Simulation summary

According to GGA-PBEsol, hexagonal WP (P-6m2) has an E_form of -0.5 eV per atom.
According to GGA-PBEsol, tetragonal Rh3Te (I4/mmm) (remark: the magnetic order is undecided) has a magnetic moment per atom of 0.0 μ_B/atom.
According to r2SCAN meta-GGA, CuNb2PS2 (P-6m2) has a ρ_calc of 5.86 g cm⁻³, an E_coh of 5.35 eV per atom and a density of states at the Fermi level of 0.17 per eV per atom.
At the r2SCAN meta-GGA level, PKU-5 (Al4B6O15) shows an E_form of -2.9 eV per atom.
At the r2SCAN meta-GGA level, triclinic Al2H3F3 (P1) shows a volume per atom of 10 Å³/atom.
According to VASP (PBEsol), aluminum-doped 4H-SiC with a doping concentration of 10^19.95 cm⁻³, grown at 2200 °C, an anion share of 0.5 and a hydrogen pressure of 10^−1 bar (remark: hydrogen from H2 or its compound with the anion, whichever gives it the lower chemical potential; in holes, at the solubility limit) has a log10 doping limit (cm⁻³) of 20.63.
At the r2SCAN meta-GGA level, hexagonal Ni2MoP3 (P-6m2) shows a ρ_calc of 6.50 g cm⁻³, an E_coh of 4.73 eV per atom and a density of states at the Fermi level of 0.348 per eV per atom.
At the DFT code (PBEsol) level, Si: the Si(001) surface with 1 Hf, 1 N and 1 H added, and 1 Si removed, structure 9bde04 shows an energy difference ΔE with respect to the starting configuration of 1.14 eV.
According to G₀W₀@r2SCAN, with the vacuum from r2SCAN, the rhombohedral Bi2Pb2Ca3O12 (0001) surface (R-3) has an IP (G0W0) of 8.68 eV and an E_vac − E_CBM (G_0W_0) of 5.76 eV.
At the DFT code (r2SCAN) level, CuGaO2 doped to 10^20.3 cm⁻³ with magnesium, grown at 575 °C in 10^−1 bar of hydrogen with anion and copper shares of 0.75 and 1 respectively, and subsequently annealed at 575 °C (remark: hydrogen from H2 or its compound with the anion, whichever gives it the lower chemical potential) shows a thermodynamic supersaturation of -0.460 eV.
According to HSE06 hybrid DFT, rhombohedral InBiBa2O6 (R-3) has an E_form of -1.9 eV per atom.
At the r2SCAN+rVV10 level, RbCu2Si (Cmmm) shows a magnetic moment per atom of 0.0 μ_B/atom.
At the r2SCAN meta-GGA level, tetragonal AuPtTi (P4/nmm) shows a volume per atom of 16 Å³/atom.
At the r2SCAN+rVV10 level, triclinic TaS2Cl2 (P-1) shows a magnetic moment per atom of 0.0 μ_B/atom.
At the r2SCAN+rVV10 level, the orthorhombic InBaCsSe3 (1 3 0) surface (Cmcm) shows a surface formation energy of 0.3 J/m^2.
At the r2SCAN, with faces that a learned potential relaxed and DFT didn't level, Eu2SF2 (P-3m1) shows a nanoparticle formation energy ΔEf at a size of 5 nm, using slab models relaxed only with a machine-learned interatomic potential of -3.331 eV per atom.
According to GGA-PBEsol, Ba3Sc2O5S (P4/mmm) has a volume per atom of 17 Å³/atom.
According to r2SCAN+D4, TiTeSe (C2/m) has a volume per atom of 25 Å³/atom.
According to r2SCAN meta-GGA, the orthorhombic Sn3Au3K (0 1 1) surface (Pmmn) has a surface formation energy of 0.5 J/m^2.
At the HSE06 with charged-cell correction level, WSe2, doped with 10^19.3 cm⁻³ Ta, grown at 600 °C with anion share 0.5 shows an acceptor binding energy of 0.151 eV.
According to VASP (PBEsol with hybrid band edges), magnesium-doped GaN containing 25 mol% AlN, with a dopant concentration of 10^16 cm⁻³, grown at 1050 °C and anion share 1 has an acceptor binding energy of 0.702 eV.
According to r2SCAN+U, rhombohedral MoTeO6 (R-3) has a volume per atom of 12 Å³/atom.
At the r2SCAN+rVV10 level, tetragonal SnZrTe (P4/nmm) shows an E_form of -0.8 eV per atom.
According to r2SCAN meta-GGA, hexagonal RbBr2F (P-6m2) has a volume per atom of 35 Å³/atom.